DFT results

Task: estimate the HSE result for a zinc–copper defect pair (Zn$_{\mathrm{Si}}$–Cu$_{\mathrm{i}}$) in elemental silicon-I (lowest formation energy configuration for each q) (remark: the spin is unsure).
Answer: change in charged-state formation energy at E$_F$ = VBM, q = +1, hydrostatic ΔV/V = -1.5% 85 meV, change in charged-state formation energy at E$_F$ = VBM, q = +1, hydrostatic ΔV/V = +1.5% -85 meV and change in defect formation energy at +1% strain under uniaxial stress along [110] for charge state +1, most favorable orientation, Fermi level at the VBM -34 meV

Task: estimate the HSE result for a fluorine–vacancy defect pair (F$_{\mathrm{C}}$–v$_{\mathrm{C}}$) in 4H-carborundum in P6$_3$mc (lowest formation energy configuration for each q) (remark: not checked against measurements).
Answer: change in charged-state formation energy at E$_F$ = VBM, q = -1, hydrostatic ΔV/V = -1.5% 69 meV, change in charged-state formation energy at E$_F$ = VBM, q = -1, hydrostatic ΔV/V = +1.5% -85 meV, ΔE$_{form}$ (-2% biaxial strain, (001) plane, q = -1, E$_F$ at VBM) -18 meV, ΔE$_{form}$ (+2% biaxial strain, (001) plane, q = -1, E$_F$ at VBM) -387 meV, change in defect formation energy at -1% strain under uniaxial stress along [100] for charge state -1, most favorable orientation, Fermi level at the VBM -99 meV and change in defect formation energy at +1% strain under uniaxial stress along [100] for charge state -1, most favorable orientation, Fermi level at the VBM -163 meV

Task: estimate the HSE result for Tc on Hf's site in monoclinic HfO2 in P21/c (in its lowest form at each charge) (remark: the supercell may bias an open shell's anisotropy; not checked against measurements).
Answer: change in charged-state formation energy at E$_F$ = VBM, q = -1, hydrostatic ΔV/V = -1.5% 30 meV, change in charged-state formation energy at E$_F$ = VBM, q = -1, hydrostatic ΔV/V = +1.5% -8 meV, ΔE$_{form}$ (-2% biaxial strain, (001) plane, q = -1, E$_F$ at VBM) -2 meV, ΔE$_{form}$ (+2% biaxial strain, (001) plane, q = -1, E$_F$ at VBM) 13 meV, strain-induced shift in formation energy for charge state q = -1 with E$_F$ at the valence band maximum, uniaxial stress along [100], ε = -1% 53 meV and strain-induced shift in formation energy for charge state q = -1 with E$_F$ at the valence band maximum, uniaxial stress along [100], ε = +1% -52 meV

Q: What does HSE give for a carbon–titanium defect pair (C$_{\mathrm{N}}$–Ti$_{\mathrm{Al}}$) in wurtzite aluminium nitride (lowest formation energy configuration for each q) (remark: not checked against measurements)?
A: The formation energy change ΔE$_{form}$ of the defect in charge state 0 for a -1.5% hydrostatic change in cell volume is 116 meV, the formation energy change ΔE$_{form}$ of the defect in charge state 0 for a +1.5% hydrostatic change in cell volume is -112 meV, the formation enthalpy change of the defect in charge state 0 with -2% equibiaxial strain in the (001) plane is 360 meV, the formation enthalpy change of the defect in charge state 0 with +2% equibiaxial strain in the (001) plane is -351 meV, the change in defect formation energy at -1% strain under uniaxial stress along [100] for charge state 0, most favorable orientation is 62 meV and the change in defect formation energy at +1% strain under uniaxial stress along [100] for charge state 0, most favorable orientation is -64 meV.